compound; space group; case; experiment; method; result
SrMg5; Pmma; interstitial H; -; DFT (r2SCAN); "binding energy (BE) of one additional H atom 0.26 eV; ΔV_rel(H_i) 1.8 Å3; M_tot(host cell + one H atom) − M_tot(host cell) 0.00 μB"
La₃YTi₄O₁₄; R3̄m, rhombohedral; -; -; hybrid DFT (HSE06); "calculated minimum direct band gap 4.52 eV; density 5.58 g/cc; decomposition energy (negative if stable) 47 meV atom⁻¹"
Zn₂Si₂AsP₃; C2, monoclinic; -; -; a fit to the RPA's screening (on r2SCAN's bands); screening parameter μ 1.25 Å⁻¹
NiAl2O4; Imma; -; -; r2SCAN+U; bulk modulus K 208 GPa
ScTe; P6₃/mmc, hexagonal; -; ScTe (hexagonal, P63/mmc): density 5.65 g/cm³ (298 K); DFT-PBEsol; "density 5.88 g/cc; decomposition energy (negative if stable) 9 meV atom⁻¹; density of states at the Fermi level 0.52 per eV per atom"
Y16FeSe15S16; P1; -; -; DFT (r2SCAN); average volume per atom 24.0 Å³/atom
GaAlAsP; I2₁2₁2₁, orthorhombic; -; -; r2SCAN+rVV10; magnetic moment per atom 0.00 μ_B/atom
YAgTeS; P2₁, monoclinic; -; -; DFT (r2SCAN); average volume per atom 25.7 Å³/atom
NaInSn2; P212121; -; -; r2SCAN+rVV10; average volume per atom 29.6 Å³/atom
Ce3SiI3; I4132; -; -; DFT (r2SCAN); average volume per atom 35.8 Å³/atom
LuPdIn(112̄1) surface; P6̄2m, hexagonal; -; -; DFT (r2SCAN); surface energy per unit area 1.19 J/m^2
Mg₃Sn₂O₇; Cmc2₁, orthorhombic; -; -; hybrid DFT (HSE06); calculated minimum direct band gap 4.31 eV
L21 Ni₂ZrIn; -; -; -; r2SCAN+rVV10, with faces that a learned potential relaxed and DFT didn't; nanoparticle formation energy ΔEf at a size of 5 nm, using slab models relaxed only with a machine-learned interatomic potential -0.212 eV atom⁻¹
SrNb8O14; Pbam; interstitial Si; -; the study of a defect (r2SCAN, against HSE06's band edges); "defect formation energy (DFE) with EF at the center of the band gap, under defect-favoring growth conditions 1.09 eV; interstitial formation energy at mid-gap (elemental reference) 0.03 eV"
MnPd₄; I4/m, tetragonal; -; -; DFT (r2SCAN); mean energy for a set of vacant lattice sites 1.39 eV
Nb₄O₅; P4₂/nmc, tetragonal; -; -; r2SCAN+rVV10; bulk modulus K 252 GPa